DFT results

CsO₈Se₂Y (P3̄, #147)
functional: DFT-r2SCAN
minimum selenium–oxygen bond distance d_min: 1.62 angstrom
minimum yttrium–oxygen bond distance d_min: 2.24 angstrom
minimum cesium–oxygen bond distance d_min: 3.28 angstrom

Rb2Ag2HgCl6 (R-3m)
functional: r²SCAN+rVV10
minimum silver–chlorine bond distance d_min: 2.45 angstrom
minimum mercury–chlorine bond distance d_min: 2.65 angstrom
minimum rubidium–chlorine bond distance d_min: 3.34 angstrom